DFT results

With r²SCAN, we obtain for Rb2Br3ClF2 (space group R3m) a mass density of 2.80 g/cm^3, an energy above the convex hull of competing phases of 53 meV per atom and an E_coh per atom of 2.52 eV atom⁻¹.